According to OFR2, a vanadium-on-Nb substitution in cubic NbRb2Cl6 (No. 225) (1 in 4) (remark: doubtful: it includes the strain energy of another functional's geometry) has an energy of substitution of -0.53 eV.

According to DFT-LDA, a neutral Se vacancy (site 6 of 6) in a sheet of Pt2SSe3 (36-atom cell, from the pure elements) (remark: doubtful: it includes the strain energy of another functional's geometry) has an E_form of 2.15 eV.

At the SCAN level, the neutral Mg vacancy (V_{Mg}) in tetragonal Pt9RuMg2 (No. 123) (24-atom cell) shows a N(E) within ~0.4 eV of E_F of 0.919 states/eV per atom.

According to DFT (PBEsol), a Se-on-Cl substitution (Se_{Cl}) in rhombohedral TlSnCl3 (thallium tin trichloride) (No. 161) (1 in 18) has an average distance from the dopant atom to the nearest neighboring atom of 2.717 angstrom and an atomic volume change ΔΩ/Ω_0 of -1.599 %.

At the HSE06 hybrid DFT level, a neutral Sb-on-Au antisite in Ni3AuSb8 (R-3) (48-atom cell) shows a N(E) within ~0.4 eV of E_F of 0.330 states/eV per atom.

According to r²SCAN+SOC, the neutral Zn vacancy (V_{Zn}) in rhombohedral WZnF6 (No. 148) (32-atom cell) has a N(E) within ~0.4 eV of E_F of 0.530 states/eV per atom.

At the AM05 level, a (101)-oriented tetragonal RhLaAsF surface (No. 129) (10.9 Å film) shows a N(E) within ~0.2 eV of E_F of 0.378 states/eV per atom.

At the HSE06 hybrid DFT level, a (100)-oriented orthorhombic SnNi2Sb surface (No. 59) (11.9 Å film) shows a WF of 4.69 eV.